| formula | symmetry | theory | result |
|---|---|---|---|
| monoclinic C14H8Cl2N4 | P2_1/c | r2SCAN | r2SCAN band gap without spin-orbit coupling 1.71 eV |
| monoclinic Al2RhBr8 | C2/m | HSE06 | magnitude of the largest Rh magnetic moment within atomic spheres 0.76 Bohr magnetons |
| orthorhombic NH4N5 | Pcca | r²SCAN+rVV10 | hole mass parallel to the c-axis 0.81 m₀; b-axis hole mass mh,b 27 m₀ |
| orthorhombic BaTe3 | Pmm2 | r²SCAN+rVV10 | reflectivity (450 nm) 28 %; reflectivity (550 nm) 23 %; reflectivity (633 nm) 29 %; reflectivity (650 nm) 32 % |
| trigonal GeB2O3F2 | P31m | r²SCAN+rVV10 | incompressibility 76 GPa |
| rhombohedral CaMn(BO3)2 | R-3 | r²SCAN+U | ab-plane hole mass 3.1 m₀; hole mass parallel to the c-axis 42 m₀ |
| monoclinic MnPS4 | C2/m | r²SCAN+rVV10 | elastic modulus c44 76.3 GPa; elastic modulus c55 42.4 GPa; elastic modulus c66 22.8 GPa; elastic modulus c15 -15.6 GPa; elastic modulus c25 -6.4 GPa; elastic modulus c35 -59.7 GPa |
| tetragonal BaPdZnSn2 | P4/nmm | r2SCAN | real part of the relative permittivity at 633 nm -4.9; ε″(633 nm) 11 |
| tetragonal Ta2FeB2 | P4/mbm | r2SCAN | modulus of rigidity (G) 182 GPa; E-modulus 448 GPa; transverse contraction ratio 0.23; density ρ 13 g/cc; bulk modulus −V(∂P/∂V) 272 GPa; AU 0.44 |
| tetragonal BaCa2Mg2 | P4/mbm | r2SCAN | lightness (L*) 81; a* coordinate in CIELAB color space -1; CIELAB b* (+ yellow, − blue) 8; CIELAB chroma C* 8 |
| orthorhombic RbK2LiPb4 | Cmcm | r²SCAN shifted to the HSE06 gap | refractive index n along [100] at λ = 589 nm 3.49; refractive index n along [010] at λ = 589 nm 4.78; c-axis refractive index at 589 nm 3.88 |
| tetragonal Au12Zn3Al | P4/mmm | r2SCAN | ε″ (interband, 3 eV) 9.7; ε″ (interband, 5 eV) 5.0 |
| rhombohedral NiGe(BO3)2 | R-3 | r²SCAN+U | incompressibility 193 GPa |
| monoclinic Y5Fe | C2/m | r2SCAN | Drude plasma energy ħΩ_p 2.02 eV; square root of the mean-square Fermi velocity 2.43 ×10⁵ m/s; resistivity–mean free path product (ρλ) 30.6 ×10⁻¹⁶ Ω m²; plasma frequency along the direction where it is lowest 1.44 eV; maximum plasma frequency 2.43 eV; best-axis ρλ 21.6 ×10⁻¹⁶ Ω m² |
| orthorhombic Mg2Pd3Al5 | Cmc2_1 | r2SCAN | ε″ (interband, 0.5 eV) 107; ε″ (interband, 0.75 eV) 65; ε″ (interband, 1 eV) 42; ε″ (interband, 1.25 eV) 38; ε″ (interband, 1.5 eV) 29; ε″ (interband, 2 eV) 22 |
| lovozerite-type Na8ZrSi6O18 | - | r2SCAN | energy above the convex hull 0.0 meV/atom; atomisation energy per atom 5.60 eV atom⁻¹; density ρ 3.01 g/cc |